According to PBEsol on HSE06 geometries, a S_C-H_i pair in diamond (C) (charge 0, spin 1/2, about Cs symmetry, nucleus: C with 4 C at 1.53 to 1.56 Å, 3.06 Å from the atom with the most spin, mean of 2 alike) has an isotropic ¹³C hyperfine coupling a of 42.9 MHz, an axial ¹³C hyperfine coupling b (A∥ = a + 2b) of 0.72 MHz and a net spin on the atom (in its Voronoi cell) of 0.010 electrons.